PBEsol ΔSCF on r²SCAN+rVV10 geometries run on hydroxylated β-Ga2O3(010) at a terminal OH coverage of 5.8 nm⁻² and a bridging OH coverage of 5.8 nm⁻², surface O atom (bonded to H and Ga, and to Ga of the adsorbate; 0.3 Å below the adsorbate-free surface's top heavy atom) beside the adsorbed product of the step O-GaMe2* + N2O → O-GaMe(OMe)* + N2 (earlier: GaMe3 binds at O-H and loses Me as CH4), areal coverage of 0.73 per square nanometer (remark: its lab check passed, but had no case like this; the product may have lower forms) finished: O 1s BE (vs. E_vac of the adsorbate-free surface, one-point calibration to experiment) = 537.78 eV, O 1s binding energy shift relative to the substrate peak = 2.01 eV
PBEsol ΔSCF on r²SCAN+rVV10 geometries run on bare Cu(111), O atom (bonded to C and Si, and to Cu of the surface; one of 2 alike) of intact adsorbed SiMe(OMe)3, coverage 1.14 per nm² (remark: its lab check passed, but had no case like this; the hole is probably overscreened in this small cell) finished: BE(O 1s) relative to the Fermi edge with single-line experimental calibration = 532.91 eV
HSE06 ΔSCF on r²SCAN+rVV10 geometries run on p(2×2) asymmetric-dimer phase of clean Si0.5Ge0.5(100), O atom (bonded to H and C, and to Si of the surface) of intact adsorbed iPrOH, areal coverage of 0.82 per square nanometer (remark: one random arrangement of the alloy) finished: O 1s BE (vs. E_vac of the adsorbate-free surface, one-point calibration to experiment) = 539.29 eV
r²SCAN ΔSCF on r²SCAN+rVV10 geometries run on α-cristobalite SiO2(101) with 4.9 single silanols per nm², O atom (in CH3AlClO3; bonded to H and O; accepting an H bond from O, donating an H bond to O) of the adsorbed product of the step O-AlMeCl* + O3 → O-AlCl(CH2-OOOH)* (earlier: AlMe2Cl monomer binds at O-H and loses Me as CH4), coverage 0.61 per nm² (remark: its lab check passed, but had no case like this; the product may have lower forms; less sure, as electrons probably drifted into a level that the hole pulls down) finished: O 1s BE (vs. E_vac of the adsorbate-free surface, one-point calibration to experiment) = 539.45 eV, O 1s binding energy shift relative to the substrate peak = 1.48 eV, core-hole screening contribution to the O 1s BE shift relative to the substrate signal = -0.66 eV
HSE06 ΔSCF on r²SCAN+rVV10 geometries run on OH-terminated m-HfO2(-111) (terminal OH: 2.3 nm⁻², bridging OH: 2.3 nm⁻²), surface O atom (bonded to 2 Hf, and to Ir of the adsorbate; 0.7 Å below the adsorbate-free surface's top heavy atom) beside the adsorbed product of the step O-H* + Ir(acac)3 → O-Ir(acac)2* + Hacac, areal coverage of 0.76 per square nanometer (remark: its lab check passed, but had no case like this; the product may have lower forms) finished: O 1s BE (vs. E_vac of the adsorbate-free surface, one-point calibration to experiment) = 534.86 eV, O 1s binding energy shift relative to the substrate peak = -0.33 eV
r²SCAN ΔSCF on r²SCAN+rVV10 geometries run on bare rutile TiO2(110), surface O atom (bonded to 2 Ti, and to Si of the adsorbate; 0.1 Å above the adsorbate-free surface's top heavy atom) beside reacted SiMe3Cl (split into C3H9Si (on O) and Cl (on Ti)), coverage 0.87 per nm² (remark: its lab check passed, but had no case like this; other products may be lower) finished: O 1s BE (vs. E_vac of the adsorbate-free surface, one-point calibration to experiment) = 536.43 eV, O 1s binding energy shift relative to the substrate peak = 0.37 eV, ΔBE_initial(O 1s) vs. substrate peak = -0.29 eV, core-hole screening contribution to the O 1s BE shift relative to the substrate signal = 0.66 eV
PBEsol ΔSCF on r²SCAN+rVV10 geometries run on (0001)-oriented wurtzite-phase ZnO, surface-hydroxylated to 5.6 bridging OH groups/nm², surface O atom (bonded to H and Zn, and to Sn of the adsorbate; 0.7 Å above the adsorbate-free surface's top heavy atom) beside the adsorbed product of the step O-H* + Sn(OMe)4 → O-Sn(OMe)3* + MeOH, areal coverage of 0.92 per square nanometer (remark: its lab check passed, but had no case like this; the slab has an unscreened polarization field; the slab's own field lowers the top's lines by roughly 0.2 eV against the substrate's; the product may have lower forms) finished: O 1s BE (vs. E_vac of the adsorbate-free surface, one-point calibration to experiment) = 535.20 eV, O 1s binding energy shift relative to the substrate peak = 1.68 eV
HSE06 ΔSCF on r²SCAN+rVV10 geometries run on bare amorphous Al2O3, surface O atom (bonded to 2 Al, and to W of the adsorbate; 0.1 Å above the adsorbate-free surface's top heavy atom) beside intact adsorbed WF6, coverage 0.90 per nm² (remark: its lab check passed, but had no case like this; one small patch, and a learned potential made the glass; partly dissociated, with a bond stretched by over 18%; at best metastable, as a reacted form is lower) finished: O 1s BE (vs. E_vac of the adsorbate-free surface, one-point calibration to experiment) = 538.07 eV, O 1s binding energy shift relative to the substrate peak = 1.25 eV